Calculated properties

1. PbSi₉ (R3m): DFT-r2SCAN formation energy 0.15 eV/atom
2. Mo₂WS₆ (Cm), freestanding sheet, 4-layer slab: r2SCAN+D3(BJ) (remark: doubtful) ionization energy 5.33 eV
3. Mg₆S₃Te₂Se(101̄0) surface (P31m), 6.4 Å slab: PBEsol+D3(BJ) calculated band gap 2.60 eV
4. PdPt₃Si₂ (C222): DFT-PBE lattice constant a 5.627 Å, lattice constant b 5.978 Å, lattice constant c 5.621 Å
5. Ti₂PbSrO₆ (Fm3̄m): SevenNet-0+D3(BJ) (machine-learned potential) elastic Debye temperature 547.0 K
6. NbTa₂HfC₄ (Cmmm): DFT-r2SCAN lattice constant a 6.376 Å, lattice constant b 9.017 Å, lattice constant c 3.184 Å
7. Ca₄PBiO (I4mm), neutral oxygen vacancy defect (Vac(O)), 35 atoms per supercell: vdW-DF-cx calculated widest gap near the Fermi level 0.543 eV, calculated gap between filled and empty levels 0.437 eV
8. SnFeCu₂S₄ (Fmm2): DFT-PBE calculated gap between filled and empty levels 0.028 eV
9. SnZrBa₂O₆ (P4/mmm), neutral hydrogen interstitial defect (Hᵢ), 30-atom simulation cell, with respect to the elemental phases: DFT-r2SCAN formation energy 2.97 eV
10. TiHfPb₂O₆ (I4mm), bismuth replacing lead (Bi(Pb)), 12.5% Bi-doped: DFT-r2SCAN (remark: doubtful: the moment doesn't fit the electron count, so bands are partly filled on this k-mesh) net spin moment of the cell 0.704 μB, largest spin moment on one atom 0.223 μB
11. TiHfN₂ (Pmmn), neutral hafnium vacancy defect (Vac(Hf)), 32-atom simulation cell, with respect to the elemental phases: PET-OMAD-S (machine-learned potential) formation energy 3.04 eV
12. TiO₂(B) (C2/m), (001) slab, 12.5 Å slab: rigid-ion Morse (force field) surface energy 0.66 J/m2; vs expt.: TiO2 (rutile, P42/mnm): mean surface energy 2.2 J/m² (surface enthalpy)
13. MgAuCa₆ (C2/m): DFT-PBE lattice constant a 12.43 Å, lattice constant b 5.801 Å, lattice constant c 8.149 Å, density 2.757 g/cm³, mean distance to the nearest neighbour 3.180 Å, β of the conventional cell 108.8 °
14. YbGePI (R3m), freestanding sheet, 3-layer slab: rev-vdW-DF2 (remark: doubtful) work function 5.67 eV
15. W3GeSi5 (Fmm2): DFT-r2SCAN calculated band gap 0.00 eV
16. ZnCd3Te4 (P-43m): DFT (LDA) volume 31.3 Å³/atom
17. FeTi, (110)-oriented film, around 8 angstroms thick, outermost iron swapped out for cobalt: rev-vdW-DF2 work function 4.53 eV
18. SnSSe (P3m1), freestanding sheet, 4-layer slab: r2SCAN+D3(BJ) (remark: doubtful) electron affinity 5.58 eV
19. w-BN(112̄0) surface (P6₃mc), 11.5 Å slab: WC (remark: doubtful: it includes the strain energy of another functional's geometry) surface energy 2.80 J/m2
20. Sn₃SiGe₂O₁₂ (P2): DFT-PBE formation energy -1.64 eV/atom
21. Cs2Se (Pnma), (001) surface, 16.0 Å film: DFT-r2SCAN surface energy 0.19 J/m2
22. WHfN₂ (P6̄m2): DFT-r2SCAN volume 11.0 Å³/atom
23. CdMnO2 (R-3m): DFT-PBE (remark: not the ground state) largest spin moment on one atom 4.400 μB
24. K3B2TaNb2O12 (Amm2): DFT-PBEsol energy of mixing from K3B2Ta3O12 and K3B2Nb3O12 in the P-62m structure 0.060 meV/atom
25. PbZrSrBaO₆ (P4₂/mmc): DFT-PBEsol density 6.935 g/cm³, mean distance to the nearest neighbour 2.254 Å, lattice constant a 5.931 Å, lattice constant c 8.432 Å, mean distance from Pb to its 6 nearest neighbours 2.127 Å
26. GeTe (Ibam), freestanding sheet, 2-layer slab: HSE06@PBE (remark: doubtful: the step to a band edge, which was taken from another method's bands, may not hold here) calculated band gap 0.46 eV; vs expt.: bulk GeTe (R3m): optical gap 0.8 eV (crystalline, approximate absorption edge, probably Burstein-shifted above the true gap)
27. AlMo₂WN₄(010) surface (Cm), 7.7 Å slab: r2SCAN+SOC work function 4.04 eV
28. Al2SeS (P63mc), sheet, 3 layers: PBE+D3(BJ) mean electron effective mass 0.49 m_e
29. GaTe, sulfur replacing tellurium (S(Te)) in a sheet, 1 in every 18 substituted: DFT-PBEsol ionization energy 5.40 eV
30. AlScO₃(112̄0) surface (R3c), 10.1 Å slab: RPBE calculated smallest direct gap 3.988 eV
31. CoFe (Pm-3m), (110) surface, 11.9 Å film: PET-OMat-S (machine-learned potential) surface energy 2.31 J/m2
32. Pt₃Sc, (111)-oriented film, ≈9-Å-thick layer: DFT-PBEsol work function 4.95 eV